r2SCAN+rVV10 gives the band of the Si-O stretch of OH bonded to Si (mixed with the bend of OH bonded to Si; motion of the slab's own bonds; 5 modes per cell) at the reacting site before the step O-SiMe3* + Sn(NMe2)4 → O-Sn(NMe2)3* + SiMe3(NMe2) (earlier: SiMe3(NMe2) binds at O-H and loses NMe2 as HNMe2) on low-cristobalite SiO$_{2}$(101) (single-silanol coverage: 4.9 nm⁻²) (1.6 nm² per periodic cell) a mean bond distance of the stretching bonds of 1.630 angstrom, a Cartesian IFC between the bonded atoms in the bond direction of 26.3 eV/Å² and an assigned motion's contribution to the vibrational band of 54 %.

PBEsol gives the band of the Ir-H stretch of IrH bonded to 9 Ir (2 modes per cell) at the reacting site after the step H2 → H* + H* (H2 dissociates at a bond to H) on clean Ir(111) (1.0 nm² per periodic cell) (remark: the product may have lower forms) a mean bond distance of the stretching bonds of 1.599 angstrom.

r2SCAN+rVV10 gives the band of the Si-H stretch of SiH bonded to Ge and two Si (one mode per cell) beside the reacting site before the step SiHCl3(g) → SiHCl2* + Cl* (at two bonded surface atoms (bare Ge and bare Ge)) on Si(110) surface with all other sites capped by H (1.3 nm² per periodic cell) a mean bond distance of the stretching bonds of 1.497 angstrom and a Cartesian IFC between the bonded atoms in the bond direction of 15.6 eV/Å².

r2SCAN+rVV10 predicts that the band of the antisymmetric N-C stretch of CH3 bonded to N (mixed with the rock of CH3 bonded to N; 2 modes per cell) at the reacting site after the step N-H* + HfCp(NMe2)3 → N-Hf(C5H5)(NMe2)2* + HNMe2 on β-Si3N4(0001) with 6.0 NH2 and 6.0 NH per nm² (1.5 nm² cell) (remark: the product may have lower forms) has a mean bond distance of the stretching bonds of 1.451 angstrom, a Cartesian IFC between the bonded atoms in the bond direction of 20.0 eV/Å² and an assigned motion's contribution to the vibrational band of 64 %.